Within r²SCAN, tetragonal W₄ThBaSi₄C₂ (P4/mmm) is found to have a bulk modulus of 157 GPa. orthorhombic ZrCs₂O₃ (Cmcm) was studied in r²SCAN, where its bulk modulus equals 47 GPa. orthorhombic Ta₂HfO₇ (Pnna) was studied in r²SCAN, where its bulk modulus equals 155 GPa. Within r²SCAN, hexagonal SnNiCo (P6₃/mmc) is found to have a bulk modulus of 150 GPa. Within r²SCAN, tetragonal Hf₄Mg₄Sc₈As₁₅Te (P4mm) is found to have a bulk modulus of 90 GPa. orthorhombic Ir₂ReMo (Cmcm) was studied in r²SCAN, where its bulk modulus equals 367 GPa. Within r²SCAN, trigonal Ti₂NaO₂N (P3̄m1) is found to have a bulk modulus of 172 GPa. triclinic Hf₁₅Sc₁₃N₂₉ (P1) was studied in r2SCAN+rVV10, where its bulk modulus equals 249 GPa. W2Te3Se (P63/mmc) was studied in r2SCAN+rVV10, where its bulk modulus equals 42 GPa. cubic Ta₂₆C₂₇ (Fm3̄m) was studied in r²SCAN, where its bulk modulus equals 325 GPa. cubic Ru₂ScY (Fm3̄m) was studied in r²SCAN, where its bulk modulus equals 134 GPa. Within r²SCAN, orthorhombic Cu₃PS₄ (Pmn2₁) is found to have a bulk modulus of 88 GPa. orthorhombic ordered Ge₀.₁₂₅Si₀.₈₇₅ (Pmma) was studied in r²SCAN, where its bulk modulus equals 94 GPa. Within GGA-PBEsol, tetragonal InPt₂Sc₂ (P4₂/mnm) is found to have a bulk modulus of 128 GPa. hexagonal Re₃Cu₂N₆ (P6₃/mcm) was studied in r²SCAN, where its bulk modulus equals 233 GPa. Within r2SCAN+rVV10, monoclinic AlBeAgTe₃ (Cm) is found to have a bulk modulus of 53 GPa. cubic Al₃₂AsP₃₁ (P4̄3m) was studied in r²SCAN, where its bulk modulus equals 90 GPa. orthorhombic Al₂InPd₅ (Pbam) was studied in r2SCAN+rVV10, where its bulk modulus equals 166 GPa. Within r²SCAN, orthorhombic Sn₄Cr₃Sb₃O₂₀ (Cmm2) is found to have a bulk modulus of 216 GPa. Within r²SCAN, trigonal Ta₁₄CsSi₁₄N₃₅ (P3̄) is found to have a bulk modulus of 86 GPa. Within r²SCAN, rhombohedral Sn₅O₂₅As₆ (R3̄) is found to have a bulk modulus of 42 GPa. orthorhombic Lu₂SrS₄ (Cmcm) was studied in r2SCAN+rVV10, where its bulk modulus equals 73 GPa. Within r²SCAN, inverse Heusler CoMn₂Si (F4̄3m) is found to have a bulk modulus of 168 GPa. Within r²SCAN, monoclinic Al₆MgGeP₈ (Pm) is found to have a bulk modulus of 85 GPa. Within r2SCAN+rVV10, cubic In₃ZnPd₃Rh (Fd3̄m) is found to have a bulk modulus of 155 GPa. Within r²SCAN, tetragonal Pd₂LaGe₂ (I4/mmm) is found to have a bulk modulus of 114 GPa. Within r²SCAN, Mn4AlBi4 (I4/m) is found to have a bulk modulus of 43 GPa. Within r2SCAN+rVV10, monoclinic CuCsSiS₃ (C2/m) is found to have a bulk modulus of 14 GPa. Within r²SCAN, La3GeTe2 (I4/mmm) is found to have a bulk modulus of 56 GPa. rhombohedral TcSn₂La₁₂SrO₂₄ (R3̄) was studied in r²SCAN, where its bulk modulus equals 118 GPa. Within r2SCAN+rVV10, rhombohedral AlCuF₆ (R3̄) is found to have a bulk modulus of 64 GPa. orthorhombic V₁₀BaO₁₅ (Cmce) was studied in r2SCAN+U, where its bulk modulus equals 175 GPa.